compound	space group	theory	remark	result
Sc(CN2)Br	Pmma	r2SCAN meta-GGA	-	bulk modulus 35 GPa
lithium manganese silicate	Cmc2_1	r2SCAN+U	-	theoretical least direct gap 3.44 eV
SnAuTi	F-43m	r2SCAN meta-GGA	-	largest atomic moment 0.89 μB; magnetisation 0.18 T; size of the spin polarisation at Fermi level 94 %; lead of parallel spins over the best other order 6 meV per magnetic atom
manganese tetrafluoride	C2	r2SCAN+U	the magnetic order is undecided	net magnetic moment 0.60 μB per atom